crystal & system & method & remark & 0 K thermochemical threshold energy [eV] \\
\hline
the gas-phase ion-pair formation e⁻ + InCl2(hfac) → InCl2⁺ + hfac⁻ + e⁻ & hfac: hexafluoroacetylacetonato & ωB97M-V//ωB97X-D3(BJ) & not checked against measurements & 7.87 \\
the gas-phase dissociative ionization e⁻ + SeCl(OtBu) → SeCl + OtBu⁺ (rearranged) + 2 e⁻ & - & ωB97M-V//ωB97X-D3(BJ) & not checked against measurements & 8.19 \\
gas-phase dissociative electron attachment e⁻ + MoO2(NEtMe) → MoO(NEtMe)⁻ + O & - & CCSD(T)//ωB97X-D3(BJ) & not checked against measurements; some of this molecule's thresholds have a large triples correction & 5.92 \\
gas-phase ion-pair formation e⁻ + WO2Et2 → W(O)Et2⁺ (rearranged) + O⁻ + e⁻ & - & CCSD(T)//ωB97X-D3(BJ) & not checked against measurements & 12.79 \\
gas-phase ion-pair formation e⁻ + TeH(SMe) → TeH⁻ + SMe⁺ (rearranged) + e⁻ & - & CCSD(T)//ωB97X-D3(BJ) & not checked against measurements & 7.90 \\
the gas-phase ion-pair formation e⁻ + ZrCl(NMe2) → ZrCl⁻ + NMe2⁺ (rearranged) + e⁻ & - & ωB97M-V//ωB97X-D3(BJ) & not checked against measurements; a ground state's spin is unsure & 8.59 \\
gas-phase dissociative electron attachment e⁻ + V(OH)(OEt)3 → V(OH)(OEt)2 + OEt⁻ & - & ωB97M-V//ωB97X-D3(BJ) & not checked against measurements & 1.76 \\
the gas-phase dissociative ionization e⁻ + RhCp(NCMe) → RhCp⁺ + MeCN + 2 e⁻ & NCMe: acetonitrile & PBE0-D3(BJ)//ωB97X-D3(BJ) & not checked against measurements & 8.13 \\